crystal  space group  case  method  calculated energy band gap [eV]
Sr2HfSnO6  C2/m  at 4.5 GPa  HSE06@PBE  5.87